First-principles data

crystal & symmetry & system & theory & work function [eV] \\
\hline
BaMnFeP2 & I-4m2 & (100) surface, 5.7 Å film & r2SCAN & 3.17 \\